Computed values

Calculations on LiLuS2 in R-3m with HSE06, on r2SCAN+rVV10's cells yield a HSE06 bandgap shift for an in-plane strain of +1% of 14 meV.